tetragonal AlGaAg₂Te₄ (I4̄), vacant Al site (Va(Al)), growth conditions giving the lowest defect formation energy / r2SCAN+rVV10 with HSE06 band edges (remark: further charges may be stable) / defect formation energy at the valence band maximum (q = +3): 2.44 eV / defect formation energy at the valence band maximum (q = +2): 2.28 eV / defect formation energy at the valence band maximum (q = -2): 2.61 eV / defect formation energy at the valence band maximum (q = -3): 3.72 eV
tetragonal Pd₆NbMg(101) surface (P4/mmm), half a layer of MgPd termination above 2 Pd / r2SCAN / surface formation energy: 1.99 J/m^2